TASK on r²SCAN geometries predicts that Se-doped 3C-SiC (F-43m) with 3.12% of the Si sites substituted (1.5×10²¹ cm⁻³) (periodic array of neutral dopants, at the undoped r2SCAN lattice, site symmetry -43m, no spin-orbit coupling) (remark: not checked against measurements; another form is close in energy, and other methods may prefer it; the Fermi level is uncertain) has a Fermi level above the conduction band edge of 0.892 eV. r2SCAN meta-GGA predicts that an O atom (bonded to 3 Ga at 1.81 to 2.00 Å) in amorphous indium gallium oxide with an atomic In:Ga ratio of 1:5 (defect-free, quenched sample 7) (remark: such values missed their lab check; a learned potential made the glass) has a quadrupole coupling C_Q of ¹⁷O of 5.05 MHz and a field-gradient asymmetry η of 0.26. DFT (PBEsol) predicts that the band of the bend of IrH bonded to 9 Ir (mixed with the skeletal bend at CH bonded to two C and Ir; the lower in wavenumber of 2 such; one mode per cell) at the reacting site before the step C5H5* + H* → CpH (earlier: CpH dissociates at a bond to H) on clean Ir(111) (1.0 nm² cell) (remark: such values missed their lab check in r2SCAN+rVV10) has a harmonic wavenumber of 370 cm-1. harmonic transition-state theory on optB88-vdW//rev-vdW-DF2 predicts that the reaction CH3CH2I* → CH2CH2I* + H* on Mo(110) precovered with 2.9 (CH3)3CN per nm² (1.75 nm² cell) (remark: the same calculation in rev-vdW-DF2 missed its lab check on clean surfaces' barriers; the barrier may be too high, as the path starts above the reactants' lowest state; the path may rise further; any barrier to entering the layer is left out; only an estimate, as no saddle converged; further bonds break past the saddle) has a log10 of the reaction probability per collision from the gas (300 °C, if the layer doesn't block it) of -2.0. r²SCAN+rVV10 gives the reaction BCl3 → BCl2* + Cl* (dissociative adsorption) on m-HfO2(-111) surface, adsorbate-free (1.31 nm² cell) (remark: not checked against measurements) an adsorption energy before reaction (negative if bound) of -2.96 eV, a reaction energy (from the separated reactants to the product) of -2.88 eV and a reaction energy (from the separated reactants to the product, at the best site found) of -2.95 eV. rev-vdW-DF2 predicts that Si2Cl6 on (CH3)3CN-precovered (2.4 nm⁻²) Si-terminated tetragonal MoSi2(112) (1.65 nm² cell) has a net Bader charge on the adsorbate of -0.03 e, a work function change on adsorption of 0.10 eV and a highest harmonic wavenumber of the adsorbate of 589 cm-1. r²SCAN+rVV10 predicts that GaN(0001) after 1.0 HCl per nm² adsorb on a surface having three Ga–NH2 and one Ga–NH3 per four top-layer Ga atoms (1.05 nm² cell) (remark: a rebuilt layer, which a real surface needn't reach; from a provisional projection; the polar slab has an unscreened field) has a mean ICOHP of the intact back bonds to Ga before the modification (surface N bonded to 1 H of the added atoms) of -5.76 eV and a mean ICOHP of the intact back bonds to Ga after the modification (surface N bonded to 1 H of the added atoms) of -5.61 eV. PBEsol ΔSCF on r²SCAN+rVV10 geometries predicts that an N atom (bonded to H, N and C) of intact adsorbed benzotriazole on TiO2(001) (anatase, hydroxylated, terminal OH at 4.7 nm⁻²) (coverage 0.78 per nm²) (remark: its lab check passed, but had no case like this; the real surface's full reconstruction is left out) has a core-level N 1s binding energy (from the vacuum level of the adsorbate-free surface, calibrated to one measured line) of 406.75 eV.